Calculated properties

Within r2SCAN+rVV10, the reaction Sn(NMe2)4 → Sn(NMe2)3* + NMe2* (dissociative adsorption) on clean ZnO(10-10) surface (wurtzite, B4) (1.34 nm² cell) (remark: charge probably enters the slab's conduction band, so it's sensitive to the k-mesh and method) is found to have a new Sn-O bond length in the product of 2.14 Å and a new N-Zn bond length in the product of 1.91 Å.